LDA gives FeNi5Au2N2 (I4/mmm) (remark: doubtful: it includes the strain energy of another functional's geometry) an energy of formation of -0.23 eV per atom.
r²SCAN predicts that hexagonal In5C3N (P63mc, hexagonal) has an energy of formation of 0.65 eV per atom.